Simulation summary

## Al2YLuO6 (R32, rhombohedral)
MACE-MPA-0 (machine-learned potential) results
remark: without LO-TO splitting
ω_max(Γ): 754 cm⁻¹